Zr substituting for Ni at the Σ5 (310)[001] symmetric tilt grain boundary in CsCl-type NiAl, substituting on the most compressed Ni site, one solute atom per 0.78 nm²
functional: DFT-r2SCAN
remark: not checked against measurements
solute segregation energy, referenced to a substitutional site in bulk NiAl (negative values favour segregation): -1.16 eV